CuIr₄B₃ (Pmmm)
functional: DFT (r2SCAN)
volume: 11.3 Å³ per atom

TlIn3Br8 (C2/m)
functional: r2SCAN+rVV10
electron mass (normal to the bc plane): 0.70 m_e
electron mass (along b): 0.80 m_e
electron mass (along c): 2.3 m_e

C₁₀H₈ClCuN₂S (P-1)
functional: r2SCAN+rVV10
distance to the next valence band: 0.00 eV

CaLaPd2Cu2 (P-3m1)
functional: DFT (r2SCAN)
mean Bader charge (Ca): 1.41 e
mean Bader charge (La): 1.57 e
mean Bader charge (Pd): -1.08 e
mean Bader charge (Cu): -0.41 e

In₂Te₅ (diindium pentatelluride) (I4/m)
functional: r2SCAN+rVV10
elastic constant (C16): -5.4 GPa

DyFe6Ge6 (Cmcm)
functional: DFT (r2SCAN)
energy of formation: -0.22 eV per atom

TiInZnF₆ (C2/c)
functional: hybrid DFT (HSE06)
calculated least direct gap: 3.34 eV

Li2AgRhBr6 (R3)
functional: DFT (r2SCAN)
energy of formation: -0.98 eV per atom